[HSE06 on r²SCAN geometries] glassy InGaZnO4, In atom (bonded to 5 O; to 6 O without the defect; 2.75 Å from the defect) at an O vacancy holding one H (charge -1; as H on metal; the missing O was bonded to 1 In and 3 Ga; nearest metals Ga at 2.0 Å, Ga at 2.2 Å, Ga at 2.5 Å, In at 2.5 Å and In at 2.9 Å) (remark: such values missed their lab check, which had only other elements; a learned potential made the glass; metals trap two of the electrons, and in HSE06 such forms are almost never as stable as charge +1): ¹¹⁵In quadrupolar coupling constant C_Q = 323 MHz
[HSE06 on r²SCAN geometries] amorphous ternary oxide containing indium and gallium in a mole ratio of 3 to 1, In atom (bonded to 6 O; 2.96 Å from the defect) at interstitial H (charge +1; as a hydroxyl; nearest metals Ga at 2.3 Å, In at 2.6 Å, In at 2.8 Å, In at 3.0 Å and In at 3.0 Å) (remark: such values missed their lab check, which had only other elements; a learned potential made the glass): ¹¹⁵In quadrupolar coupling constant C_Q = 271 MHz